Simulation summary

Q: What does r2SCAN+rVV10 give for polar orthorhombic (Pca21) Hf0.5Zr0.5O2 with Si on 6.25% of the cation sites (clamped to the polar phase's (001) plane at 0% biaxial strain, in its own lowest orientation, one quasi-random Hf15Zr15Si2O64 cell) (remark: not checked against measurements)?
A: The shortest cell edge in the pseudocubic setting is 5.023 Å, the intermediate axis length of the pseudocubic unit cell is 5.030 Å and the longest pseudocubic lattice parameter is 5.294 Å.

Task: estimate the DFT-r2SCAN result for antipolar orthorhombic (Pbca) HfO2 with B on 12.5% of the cation sites and compensating vacancies on 3.12% of the O sites (stress-free, one quasi-random Hf28B4O62 cell) (remark: not checked against measurements).
Answer: shortest cell edge in the pseudocubic setting 5.017 Å, intermediate axis length of the pseudocubic unit cell 5.082 Å and longest pseudocubic lattice parameter 5.199 Å

Task: estimate the DFT-HSE06 result for tetragonal Hf₀.₅Zr₀.₅O₂ in P42/nmc with Al at 6.25% of the cation sites, compensating O vacancies at 1.56% and non-compensating O vacancies at 3.12% of the O sites (stress-free, one quasi-random Hf15Zr15Al2O61 cell) (remark: not checked against measurements).
Answer: shortest cell edge in the pseudocubic setting 5.040 Å, intermediate axis length of the pseudocubic unit cell 5.046 Å and longest pseudocubic lattice parameter 5.174 Å

Task: estimate the DFT-PBEsol result for tetragonal (P42/nmc) ZrO2 (clamped to the polar phase's (011) plane at -1% biaxial strain, in its own lowest orientation) (remark: not checked against measurements).
Answer: shortest cell edge in the pseudocubic setting 5.055 Å, intermediate axis length of the pseudocubic unit cell 5.055 Å and longest pseudocubic lattice parameter 5.204 Å

Task: estimate the DFT-r2SCAN result for monoclinic P21/c Hf₀.₅Zr₀.₅O₂ with 3.12% cation-site Mg doping and 1.56% of O sites vacant for charge compensation (clamped to the polar phase's (111) plane at +3% biaxial strain, in its own lowest orientation, one quasi-random Zr16Hf15MgO63 cell) (remark: not checked against measurements).
Answer: shortest cell edge in the pseudocubic setting 4.998 Å, intermediate axis length of the pseudocubic unit cell 5.161 Å and longest pseudocubic lattice parameter 5.348 Å

Q: What does r2SCAN+rVV10 give for monoclinic P21/c HfO₂ with 3.12% cation-site Mg doping and 1.56% of O sites vacant for charge compensation (clamped to the polar phase's (111) plane at +2% biaxial strain, in its own lowest orientation, one quasi-random Hf31MgO63 cell) (remark: not checked against measurements)?
A: The shortest cell edge in the pseudocubic setting is 4.939 Å, the intermediate axis length of the pseudocubic unit cell is 5.093 Å and the longest pseudocubic lattice parameter is 5.296 Å.

Q: What does DFT (LDA) give for t-phase Hf₀.₅Zr₀.₅O₂ (space group P42/nmc) with 6.25 cation% Ce (clamped to the polar phase's (111) plane at -1% biaxial strain, in its own lowest orientation, one quasi-random Hf15Zr15Ce2O64 cell) (remark: not checked against measurements)?
A: The shortest cell edge in the pseudocubic setting is 5.026 Å, the intermediate axis length of the pseudocubic unit cell is 5.034 Å and the longest pseudocubic lattice parameter is 5.125 Å.

Task: estimate the r2SCAN+rVV10 result for t-Hf₀.₅Zr₀.₅O₂ (space group P42/nmc) with uncompensated vacancies on 1.56% of the O sublattice (clamped to the polar phase's (001) plane at -2% biaxial strain, in its own lowest orientation, one quasi-random Hf16Zr16O63 cell) (remark: not checked against measurements).
Answer: shortest cell edge in the pseudocubic setting 4.939 Å, intermediate axis length of the pseudocubic unit cell 5.144 Å and longest pseudocubic lattice parameter 5.201 Å